Calculated properties

Mg$_{3}$Y$_{3}$Cu$_{2}$Ga (space group P31m), neutral Ga-on-Y antisite, 27-atom simulation cell, with respect to the elemental phases by DFT-r2SCAN => formation energy 1.2 eV
Zr2BiO2 (space group I4/mmm), (101) surface, 10.6 Å film by DFT (LDA) => workfunction 2.9 eV